Computed values

r²SCAN predicts that BeGeN2 (space group I-42d, No. 122) (temperature: 300) has a phonon thermal conductivity along the c axis at room temperature from r2SCAN Boltzmann transport calculations of 88.27 W/(m K).
r²SCAN gives CsNb3O8 (space group Cmcm, No. 63) (temperature: 300) a phonon thermal conductivity along the c axis at room temperature from r2SCAN Boltzmann transport calculations of 1.96 W/(m K).
r²SCAN predicts that Cs4GaAlSb2Te2 (space group C2, No. 5) (temperature: 300) has a phonon thermal conductivity along the c axis at room temperature from r2SCAN Boltzmann transport calculations of 0.45 W/(m K).
r²SCAN gives Mg2SeS (space group P-4m2, No. 115) (temperature: 300) a phonon thermal conductivity along the c axis at room temperature from r2SCAN Boltzmann transport calculations of 17.77 W/(m K).
r2SCAN+rVV10 predicts that As2Te2Se (space group P2_1/c, No. 14) (temperature: 300) has a phonon thermal conductivity along the c axis at room temperature from r2SCAN Boltzmann transport calculations of 1.15 W/(m K).
r²SCAN predicts that PtGeO4 (space group P2/m, No. 10) (temperature: 300) has a phonon thermal conductivity along the c axis at room temperature from r2SCAN Boltzmann transport calculations of 26.18 W/(m K) and a phonon thermal conductivity divided by linear expansion coefficient at room temperature from r2SCAN of 6.34 MW/m.
r²SCAN gives Mg2SiO4 (space group Fd-3m) (temperature: 300) a phonon thermal conductivity along the c axis at room temperature from r2SCAN Boltzmann transport calculations of 33.36 W/(m K). Measurements on Mg2SiO4 (forsterite, Pnma) find a thermal conductivity of 3.336 W/(m K) (ceramic).
r²SCAN gives LuCuO2 (space group R-3m, No. 166) (temperature: 300) a phonon thermal conductivity along the c axis at room temperature from r2SCAN Boltzmann transport calculations of 22.08 W/(m K).
r²SCAN predicts that Ba4ZrAs4 (space group P21/c) (temperature: 300) has a phonon thermal conductivity along the c axis at room temperature from r2SCAN Boltzmann transport calculations of 0.55 W/(m K).
r²SCAN gives HfTa3O6 (space group R-3) (temperature: 300) a phonon thermal conductivity along the c axis at room temperature from r2SCAN Boltzmann transport calculations of 14.15 W/(m K) and a phonon thermal conductivity divided by linear expansion coefficient at room temperature from r2SCAN of 3.80 MW/m.
r²SCAN gives PdPt7S8 (space group P-4) (temperature: 300) a phonon thermal conductivity along the c axis at room temperature from r2SCAN Boltzmann transport calculations of 25.15 W/(m K) and an increase in κ_L from natural abundance to isotopically pure at room temperature in r2SCAN of 8.3 %.
r2SCAN+rVV10 predicts that GaAl3Sb4 (space group P-43m, No. 215) (temperature: 300) has a phonon thermal conductivity along the c axis at room temperature from r2SCAN Boltzmann transport calculations of 40.93 W/(m K).